Simulation summary

## Ca₃LaSe₄ [Cmmm]
LAK results
near-Fermi-level density of states (DOS, window half-width ≈ 0.2 eV): 0.279 states/eV per atom

## IrNi₈ [I4/mmm]
DFT (LDA) results
near-Fermi-level density of states (DOS, window half-width ≈ 0.2 eV): 1.675 states/eV per atom
spin polarization around the Fermi energy: -51.34 %
maximum local spin moment: 0.635 μB